Computed values

| compound | case | functional | remark | result |
|---|---|---|---|---|
| a-In–Ga–Zn–O with cation ratio In:Ga:Zn = 3:1:2 | O atom (bonded to 2 In and 1 Ga; 3.96 Å from the defect) at an O vacancy holding one H (charge +1; as H on metal; the missing O was bonded to 2 In and 1 Ga; nearest metals Ga at 1.8 Å, In at 2.2 Å, In at 2.4 Å, Ga at 3.4 Å and Zn at 3.5 Å) | r²SCAN | not checked against measurements; a learned potential made the glass; without the cell's charged background, about 0.2 eV higher per unit of positive charge; with the core hole its sign may differ | initial-state oxygen 1s core-electron binding energy minus its mean value in the film without defects -0.21 eV; change in the atom's initial-state O 1s binding energy on introducing the defect -0.10 eV |
| Mo(110) surface with a 1/2 ML (2×1) oxygen overlayer in threefold sites | surface O atom (bonded to 3 Mo, and to Si of the adsorbate; 0.1 Å above the adsorbate-free surface's top heavy atom) beside intact adsorbed SiF4, adsorbed at an areal density of 0.89/nm² | PBEsol ΔSCF on r²SCAN+rVV10 geometries | its lab check passed, but had no case like this; partly dissociated, with a bond stretched by over 18%; at best metastable, as a reacted form is lower | O 1s binding energy (referenced to the Fermi level, calibrated to one measured line) 531.70 eV |
| clean W(110) | HfCl4 adsorbed on a full inhibitor layer of butylphosphonic acid (bound by BuPO3H2 → PC4H10O3* + ½ H2; 5.4 per nm²), less one molecule per cell,, surface cell area 1.48 nm² | rev-vdW-DF2//r²SCAN+rVV10 | not checked against measurements; the adsorbed precursor has a lower state, perhaps behind a barrier; the reference layer relaxed to a lower form | energy of molecular adsorption, with negative values meaning bound -0.43 eV |
| butanal adsorbed on Si(100)-(2×1), with one Cl on each dimer atom | coverage 0.85 per nm², reacted: its O on 1 Si, 1 of its C on 1 Si, inserted into a surface bond, and in the surface 1 Si-Si bond opened | ωB97M-V//r²SCAN+rVV10 | not checked against measurements; other products may be lower | reaction energy for chemisorption from the gas, with reaction at the surface (negative = exothermic) -1.42 eV |